With r2SCAN on r2SCAN+rVV10 geometries, we obtain for a surface Al atom (bonded to 6 Ru and 4 Al, and to Cl of the adsorbate; level with the adsorbate-free surface's top heavy atom) beside reacted AlMe2Cl (split into C2H6Al (on Ru) and Cl (on Al and Ru)) on clean RuAl(110) slab (at a coverage of 1.00/nm²) (remark: other products may be lower) an Al Bader charge (ground state) of 1.93 e and a Bader atomic charge q(Al) in the core-hole final state, hole charge counted of 0.47 e.
Calculations on the reaction HCOOH → CHO2* + H* (by C-H scission, on the surface's metal atoms) on TiN (100), bare (surface cell area 1.16 nm²) with RPBE//r2SCAN+rVV10 (remark: r2SCAN+rVV10 missed its lab check on barriers) yield a barrier height measured from the adsorbed state of 1.24 eV and a transition-state level, with the zero of energy at the separated reactants of 0.89 eV.
With r2SCAN ΔSCF on HSE06 geometries, we obtain for a Ga atom (bonded to 4 N at 1.95 to 1.97 Å; 4.9 Å from the defect's centre; 1.0 Å into the Al0.25Ga0.75N from the interface at the N face (000-1) of GaN) at interstitial H (charge -1; 0.3 Å into the Al0.25Ga0.75N from the interface at the N face (000-1) of GaN) in a stack of fully strained Al<sub>0.25</sub>Ga<sub>0.75</sub>N epilayer on GaN(0001) (remark: atoms' shifts narrowly missed their lab check; one small model of the interface; the alloy is an ordered stand-in; includes this model's interface dipole) a Ga 2p core-level shift relative to the mean binding energy inside defect-free GaN of -0.27 eV.
Calculations on an In atom (with a share of the trapped electrons; neighbours O at 2.11, 2.12 and 2.21 Å; nearest metal Zn at 2.64 Å; 1.87 Å from the defect) at an O vacancy (charge 0; the missing O was bonded to 2 In and 1 Zn; nearest metals Zn at 1.6 Å, In at 1.9 Å, In at 2.5 Å, Ga at 3.0 Å and Ga at 3.5 Å) in low-density non-crystalline InGaZnO<sub>4</sub> (mass density 4.75 g/cm³) with LAK ΔSCF on r2SCAN geometries (remark: not checked against measurements; a learned potential made the glass) yield an In 3d core-level binding energy shift relative to the In average in the defect-free film of -0.14 eV.